Q: What does transition-state theory on optB88-vdW//r2SCAN+rVV10 give for the reaction Ru(acac)(CO)2* + H2 → RuH(CO)2* + Hacac on amorphous WO3 with 4.1 OH per nm² (a model of tungsten's native oxide), carrying the product of O-H* + Ru(acac)2(CO)2 → O-Ru(acac)(CO)2* + Hacac (in-plane cell area 1.46 nm², pressure of the gas 10 Pa) (remark: not checked against measurements; a lower path may exist; one patch of a glass that a learned potential made; the precursor's own reaction is doubtful)?
A: The Arrhenius activation energy E_a with the adsorbed state as initial state, T = 250 °C is 1.52 eV, the log10 of the forward rate constant from the adsorbed state (s⁻¹) at 250 °C is -4.0, the log10 of the reverse rate constant in s⁻¹ at 250 °C is 1.9 and the log10 of the reaction probability per impingement at T = 250 °C is -17.4.

Q: What does transition-state theory on rev-vdW-DF2//r2SCAN+rVV10 give for the reaction [C4H9S]* + WF6 → F* + [C4H9S]WF5 at a full inhibitor layer of butanethiol (bound by BuSH → C4H9S* + ½ H2; 5.6 per nm²), less one molecule per cell, on pristine (100) surface of TiN (in-plane cell area 1.78 nm², pressure of the gas 10 Pa) (remark: not checked against measurements; from a constrained structure, not a true saddle; the reference layer relaxed to a lower form; the top may be a constrained point on the way into the layer; with estimated vibrations)?
A: The Arrhenius activation energy E_a with the adsorbed state as initial state, T = 400 °C is 0.79 eV, the log10 of the forward rate constant from the adsorbed state (s⁻¹) at 400 °C is 4.9 and the log10 of the reaction probability per impingement at T = 400 °C is -8.1.

Task: estimate the transition-state theory on r2SCAN+rVV10 result for the reaction [C4H11O3Si]H* + HfCp(NMe2)3 → [C4H11O3Si]Hf(C5H5)(NMe2)2* + HNMe2 (HfCp(NMe2)3 = (cyclopentadienyl)tris(dimethylamido)hafnium) at a full inhibitor layer of butyltrihydroxysilane (bound by Si(nBu)(OH)3 → SiC4H11O3* + ½ H2; 5.4 per nm²), less one molecule per cell, on clean (111) surface of copper (in-plane cell area 1.48 nm², pressure of the gas 10 Pa) (remark: not checked against measurements; from a constrained structure, not a true saddle; the reference layer relaxed to a lower form; with estimated vibrations).
Answer: Arrhenius activation energy E_a with the adsorbed state as initial state, T = 250 °C 2.61 eV, log10 of the prefactor of the reaction from the adsorbed state in s⁻¹ at 250 °C 12.7, log10 of the forward rate constant from the adsorbed state (s⁻¹) at 250 °C -12.4 and log10 of the reaction probability per impingement at T = 250 °C -27.0

Q: What does transition-state theory on optB88-vdW//r2SCAN+rVV10 give for the reaction Mo(CO)6 → Mo(CO)5* + CO on GaN(0001) surface terminated by OH on three quarters of the top Ga and by H2O on the remaining quarter (in-plane cell area 1.05 nm², pressure of the gas 10 Pa) (remark: r2SCAN+rVV10 missed its lab check on sticking probabilities; the polar slab has an unscreened field; the slab has a lower form)?
A: The Arrhenius activation energy E_a with the adsorbed state as initial state, T = 250 °C is 1.34 eV, the log10 of the forward rate constant from the adsorbed state (s⁻¹) at 250 °C is -0.2, the log10 of the reverse rate constant in s⁻¹ at 250 °C is 5.7 and the log10 of the reaction probability per impingement at T = 250 °C is -12.9.

Q: What does transition-state theory on optB88-vdW//r2SCAN+rVV10 give for the reaction O-H* + HfCp2Cl2 → O-Hf(C5H5)Cl2* + CpH (HfCp2Cl2 = dichlorobis(cyclopentadienyl)hafnium) on hydroxylated ZrO2(-111) in the monoclinic phase, with 4.5 bridging OH/nm² (in-plane cell area 1.33 nm², pressure of the gas 10 Pa) (remark: r2SCAN+rVV10 missed its lab check on sticking probabilities; a higher saddle may lie on the way; a lower path may exist; includes a rearrangement of the surface; other bonds change too)?
A: The Arrhenius activation energy E_a with the adsorbed state as initial state, T = 250 °C is 0.97 eV and the log10 of the forward rate constant from the adsorbed state (s⁻¹) at 250 °C is 4.3.

Q: What does transition-state theory on HSE06-D3(BJ)//r2SCAN+rVV10 give for the reaction Mo(CO)6 → Mo(CO)5* + CO at a full inhibitor layer of (dimethylamino)dimethyl(octyl)silane (bound by SiMe2(nOct)(NMe2) + H* → SiC10H23* + C2H7N; 2.8 per nm²), less one molecule per cell, on amorphous SiO2 with 4.1 OH per 100 Å² of surface (in-plane cell area 1.45 nm², pressure of the gas 10 Pa) (remark: not checked against measurements; one patch of a glass that a learned potential made; the reference layer relaxed to a lower form; the slab has a lower form; with estimated vibrations)?
A: The Arrhenius activation energy E_a with the adsorbed state as initial state, T = 250 °C is 1.50 eV, the log10 of the forward rate constant from the adsorbed state (s⁻¹) at 250 °C is -2.5, the log10 of the reverse rate constant in s⁻¹ at 250 °C is 5.1, the Arrhenius desorption energy E_des of the gaseous product, T = 250 °C is 0.08 eV, the log10 k_des (k_des in s⁻¹) for the gaseous product at 250 °C is 12.7 and the log10 of the reaction probability per impingement at T = 250 °C is -14.7.

Task: estimate the transition-state theory on rev-vdW-DF2//r2SCAN+rVV10 result for the reaction HfCl4 → HfCl3* + Cl* at a full inhibitor layer of benzoic acid (bound by PhCOOH + OH* → C7H5O2* + H2O; 5.0 per nm²) on amorphous HfO2 with 6.7 OH per 100 Å² of surface (in-plane cell area 1.19 nm², pressure of the gas 10 Pa) (remark: not checked against measurements; a higher saddle may lie on the way; one patch of a glass that a learned potential made; with estimated vibrations).
Answer: Arrhenius activation energy E_a with the adsorbed state as initial state, T = 250 °C 2.94 eV, log10 of the forward rate constant from the adsorbed state (s⁻¹) at 250 °C -17.4, log10 of the reverse rate constant in s⁻¹ at 250 °C 10.5 and log10(r_fwd / s⁻¹) per site at 250 °C, reverse reaction neglected -27.2

Task: estimate the transition-state theory on r2SCAN+rVV10 result for the reaction HfCp(NMe2)3 → C11H22HfN3* + H* (by C-H scission; HfCp(NMe2)3 = (cyclopentadienyl)tris(dimethylamido)hafnium) on clean (111) surface of iridium (in-plane cell area 1.02 nm², pressure of the gas 10 Pa) (remark: this method missed its lab check on sticking probabilities; crowded by its periodic images; the adsorbed molecule has a nearly broken bond).
Answer: Arrhenius activation energy E_a with the adsorbed state as initial state, T = 250 °C 0.93 eV, log10 of the prefactor of the reaction from the adsorbed state in s⁻¹ at 250 °C 13.4 and log10 of the forward rate constant from the adsorbed state (s⁻¹) at 250 °C 4.4

Q: What does transition-state theory on rev-vdW-DF2//r2SCAN+rVV10 give for the reaction HfCl4 → HfCl3* + Cl* at a full inhibitor layer of butylsilane (bound by SiH3(nBu) → SiC4H10* + H2; 6.3 per nm²) on clean (0001) surface of ruthenium (in-plane cell area 1.57 nm², pressure of the gas 10 Pa) (remark: not checked against measurements; from a constrained structure, not a true saddle; the inhibitors move aside, over an unknown barrier; the reference layer relaxed to a lower form; with estimated vibrations)?
A: The Arrhenius activation energy E_a with the adsorbed state as initial state, T = 250 °C is 4.87 eV, the log10 of the forward rate constant from the adsorbed state (s⁻¹) at 250 °C is -34.9 and the log10 of the reaction probability per impingement at T = 250 °C is -49.6.

Task: estimate the transition-state theory on HSE06-D3(BJ)//r2SCAN+rVV10 result for the reaction O-H* + HfCl4 → O-HfCl3* + HCl at a full inhibitor layer of butanethiol (bound by BuSH + OH* → C4H9S* + H2O; 5.5 per nm²), less one molecule per cell, on ZnO(0001) (wurtzite, hydroxylated, bridging OH 5.6/nm²) (in-plane cell area 1.44 nm², pressure of the gas 10 Pa) (remark: not checked against measurements; from a constrained structure, not a true saddle; the polar slab has an unscreened field; the top may be a constrained point on the way into the layer; with estimated vibrations).
Answer: Arrhenius activation energy E_a with the adsorbed state as initial state, T = 250 °C 0.73 eV, log10 of the forward rate constant from the adsorbed state (s⁻¹) at 250 °C 6.1 and log10 of the reaction probability per impingement at T = 250 °C -2.6

Q: What does transition-state theory on rev-vdW-DF2//r2SCAN+rVV10 give for the reaction AlCl3 → AlCl2* + Cl* at a full inhibitor layer of butanethiol (bound by BuSH → C4H9S* + ½ H2; 6.1 per nm²) on bare W(110) (1.48 nm² cell, gas at 10 Pa) (remark: not checked against measurements; from a constrained structure, not a true saddle; the inhibitors move aside, over an unknown barrier; the top may be a constrained point on the way into the layer; with estimated vibrations)?
A: The Arrhenius activation energy E_a with the adsorbed state as initial state, T = 250 °C is 3.04 eV, the log10 of the forward rate constant from the adsorbed state (s⁻¹) at 250 °C is -16.5, the log10 of the reverse rate constant in s⁻¹ at 250 °C is -8.4 and the log10 of the reaction probability per impingement at T = 250 °C is -30.2.

Task: estimate the transition-state theory on HSE06-D3(BJ)//r2SCAN+rVV10 result for the reaction Ge-H* + AsH3 → Ge-AsH2* + H2 on H-capped germanium (100)-(2×1) surface, one H on each atom of the dimers (in-plane cell area 1.28 nm², pressure of the gas 10 Pa) (remark: r2SCAN+rVV10 missed its lab check on sticking probabilities; a lower path may exist).
Answer: Arrhenius activation energy E_a with the adsorbed state as initial state, T = 250 °C 1.92 eV, log10 of the forward rate constant from the adsorbed state (s⁻¹) at 250 °C -6.3, log10 of the reverse rate constant in s⁻¹ at 250 °C -10.8 and log10 of the reaction probability per impingement at T = 250 °C -18.3